Q: What does PBEsol ΔSCF on r²SCAN+rVV10 geometries give for an O atom (in a molecule with no bond to the surface; bonded to C and Si; accepting an H bond from O) of intact adsorbed SiMe3(OEt) on (101)-oriented α-cristobalite SiO2 with a single-silanol surface concentration of 4.9 × 10¹⁴ cm⁻² (0.61 nm⁻² coverage) (remark: its lab check passed, but had no case like this)?
A: The O 1s binding energy (referenced to the vacuum level of the adsorbate-free surface, calibrated to one measured line) is 537.82 eV and the O 1s binding energy shift relative to the substrate peak is -0.12 eV.